Calculated properties

r2SCAN predicts that N on O's site next to a vacancy of O in beta-Ga2O3 (C2/m) (charge -1, on the O site with 3 Ga at 1.84 to 1.94 Å and the O site with 4 Ga at 1.87 to 2.07 Å) has a Bader charge of Ga (one atom 1.4 Å from the defect's centre) of 1.82 e, a Bader charge of Ga (one atom 2.2 Å from the defect's centre) of 1.32 e, a Bader charge of Ga (one atom 2.3 Å from the defect's centre) of 1.83 e, a Bader charge of O (one atom 2.4 Å from the defect's centre) of -1.31 e, a Bader charge of Ga (one atom 2.5 Å from the defect's centre) of 1.94 e and a Bader charge of O (mean over 2 atoms 2.5 Å from the defect's centre) of -1.30 e. r2SCAN on r2SCAN+rVV10 geometries predicts that a surface Ga atom (bonded to 4 O, and to F of the adsorbate; 1.1 Å below the adsorbate-free surface's top heavy atom) beside the adsorbed product of the step O-H* + WF6 → O-WF5* + HF on amorphous InGaZnO4 with a surface OH density of 6.9 nm⁻² (coverage 0.86 per nm²) (remark: one small patch, and a learned potential made the glass; the surface is metastable, as it has a lower form; the product may have lower forms) has a Bader charge of Ga (ground state) of 1.97 e and a Bader charge of Ga (with the core hole, counting its charge) of 2.38 e. r2SCAN predicts that interstitial Li in zinc-blende GaAs (F-43m) (charge +1, atom: Ga with 4 As at 2.44 to 2.50 Å and 1 Li at 2.89 Å, 2.9 Å from the defect) has a Bader charge of Ga (ground state) of 0.63 e and a change in the Bader charge of Ga (from the perfect crystal) of -0.04 e. r2SCAN gives substitutional P on the N site in α-GaN (charge 0) a Bader charge of Ga (mean over 4 atoms 2.2 Å from the defect's centre) of 1.44 e, a Bader charge of Ga (one atom 3.2 Å from the defect's centre) of 1.63 e, a Bader charge of N (mean over 10 atoms 3.3 Å from the defect's centre) of -1.61 e and a Bader charge of Ga (one atom 3.7 Å from the defect's centre) of 1.62 e. r2SCAN on r2SCAN+rVV10 geometries gives a Ga atom (in C2H6Ga; bonded to 2 C, and to Si of the surface) of reacted GaMe3 (split into C2H6Ga (on Si) and CH3 (on Si)) on F–Si(100)(2×1) with one Si–F bond per dimer atom (coverage 0.85 per nm²) (remark: other products may be lower) a Bader charge of Ga (ground state) of 1.07 e, a Bader charge of Ga (with the core hole, counting its charge) of 1.10 e and an adsorbate's gain of Bader electrons with the core hole (which overstates the charge transfer) of 0.59.